Computed values

Q: What does PET-OMat-S (machine-learned potential) give for Au₄Sn₃Sb (#25)?
A: The formation enthalpy is -0.14 eV per atom.

Task: estimate the PBEsol result for Sc₆CuAuAl₄ (#139).
Answer: formation enthalpy -0.49 eV per atom